## AgCuNa₂H₄ (No. 31)
HSE06+D3 results
calculated minimum direct energy gap: 1.48 eV
volumetric mass density: 4.07 g/cm³
energy relative to competing phases: 90 meV/atom

## CrNa₃F₆ (No. 148)
HSE06 hybrid DFT results
calculated minimum direct energy gap: 6.05 eV
volumetric mass density: 2.90 g/cm³
energy relative to competing phases: -41 meV/atom

## WRe2Te4 (P-1)
HSE06 hybrid DFT results
calculated minimum direct energy gap: 1.25 eV

## SnGeSi₄ (No. 10)
HSE06 hybrid DFT results
calculated minimum direct energy gap: 0.65 eV